- Fe₂CoNi₅ (Cmmm, No. 65): optB88-vdW average DOS within approximately ±0.4 eV of the Fermi level 0.864 states/eV per atom, spin polarization P close to the Fermi level -53.94 %, largest single-site spin moment (m_max) 2.751 μ_B
- TaAlCu₄ (F4̄3m, No. 216): AM05 average DOS within approximately ±0.4 eV of the Fermi level 0.709 states/eV per atom
- HgSbAs (P3m1, No. 156), substitutional bismuth impurity at the antimony site, substitution level 1/9: optB86b-vdW (remark: doubtful) average DOS within approximately ±0.4 eV of the Fermi level 0.310 states/eV per atom
- NbCo₄Pt (F4̄3m, No. 216), neutral platinum antisite on the cobalt site, 24-atom host supercell: DFT (r2SCAN) average DOS within approximately ±0.4 eV of the Fermi level 0.946 states/eV per atom, spin polarization P close to the Fermi level -57.97 %, net magnetic moment of the simulation cell (spin only) 24.11 μ_B, largest single-site spin moment (m_max) 1.853 μ_B
- MgZn2-type CaCd₂: vdW-DF3-opt2 average DOS within approximately ±0.4 eV of the Fermi level 0.479 states/eV per atom
- Y₂Ir₄GaGe₃ (P4̄m2, No. 115): SG4 average DOS within approximately ±0.4 eV of the Fermi level 0.519 states/eV per atom
- CaMg₈Rh₄ (I4/mmm, No. 139), substitutional palladium impurity at the rhodium site, doped with 6.25% palladium: DFT-PBEsol (remark: doubtful: the average over energy may be far from the value at the Fermi level itself, and can even change the other way) average DOS within approximately ±0.4 eV of the Fermi level 0.511 states/eV per atom
- ScZrIrAg (F4̄3m, No. 216), neutral missing iridium atom, 32-atom host supercell: hybrid DFT (HSE06) average DOS within approximately ±0.4 eV of the Fermi level 0.578 states/eV per atom
- Ir₃Co (P6̄m2, No. 187), substitutional aluminum impurity at the cobalt site, substitution level 1/9: DFT (r2SCAN) average DOS within approximately ±0.4 eV of the Fermi level 0.968 states/eV per atom, spin polarization P close to the Fermi level -0.40 %, net magnetic moment of the simulation cell (spin only) 18.84 μ_B, largest single-site spin moment (m_max) 2.087 μ_B
- Ta₄InC₂As (P6̄m2, No. 187), substitutional silicon impurity at the arsenic site, substitution level 1/4: hybrid DFT (HSE06) average DOS within approximately ±0.4 eV of the Fermi level 0.323 states/eV per atom
- SnSi₂Ge₃ (P2₁, No. 4): HISS average DOS within approximately ±0.4 eV of the Fermi level 0.022 states/eV per atom
- HfTa₃C₄ (Cmmm, No. 65), neutral tantalum antisite on the hafnium site, 32-atom host supercell: DFT-PBEsol average DOS within approximately ±0.4 eV of the Fermi level 0.299 states/eV per atom
- Co₄PdNi (P6̄m2, No. 187): DFT-PBEsol average DOS within approximately ±0.4 eV of the Fermi level 0.920 states/eV per atom, spin polarization P close to the Fermi level -59.01 %, largest single-site spin moment (m_max) 1.762 μ_B
- Zr₂TiMoC₄ (P1̄, No. 2), substitutional silicon impurity at the carbon site (next to 2 Mo, 1 Ti and 3 Zr), substitution level 1/16: DFT (r2SCAN) average DOS within approximately ±0.4 eV of the Fermi level 0.299 states/eV per atom
- ScHfIrRh (F-43m), neutral Rh vacancy, 32-atom cell: DFT (r2SCAN) average DOS within approximately ±0.4 eV of the Fermi level 0.527 states/eV per atom
- ScRh₂Ni (P4/mmm, No. 123): hybrid DFT (HSE06) average DOS within approximately ±0.4 eV of the Fermi level 0.707 states/eV per atom
- Hf2CoAl8 (P4/mmm), neutral Al vacancy (site 3 of 3), 33-atom cell: optB86b-vdW average DOS within approximately ±0.4 eV of the Fermi level 0.374 states/eV per atom
- Ir₅In₃ (Cmmm, No. 65): optPBE-vdW average DOS within approximately ±0.4 eV of the Fermi level 0.891 states/eV per atom
- Ca₃Zn₈In₃ (C2/m, No. 12): r2SCAN+D3(BJ) average DOS within approximately ±0.4 eV of the Fermi level 0.345 states/eV per atom
- YbAgBi (P63mc), Pb substituting for Bi, 1 in 12: r2SCAN+rVV10 (remark: doubtful: the average over energy may be far from the value at the Fermi level itself, and can even change the other way) average DOS within approximately ±0.4 eV of the Fermi level 4.452 states/eV per atom
- NbMo₃ (Fm3̄m, No. 225), substitutional manganese impurity at the molybdenum site (next to 8 Mo), doped with 8.33% manganese: vdW-DF3-opt2 (remark: doubtful) average DOS within approximately ±0.4 eV of the Fermi level 0.561 states/eV per atom
- Zr₅Ge₃ (P6₃/mcm, No. 193), substitutional hafnium impurity at the zirconium site (15-fold site), substitution level 1/20: hybrid DFT (HSE06) average DOS within approximately ±0.4 eV of the Fermi level 0.384 states/eV per atom
- Ta₃Sn (Pm3̄n, No. 223), substitutional lead impurity at the tantalum site, substitution level 1/24: hybrid DFT (HSE06) average DOS within approximately ±0.4 eV of the Fermi level 0.542 states/eV per atom
- NbAu₂ (I4/mmm, No. 139), substitutional zirconium impurity at the niobium site, substitution level 1/9: DFT-PBEsol average DOS within approximately ±0.4 eV of the Fermi level 0.654 states/eV per atom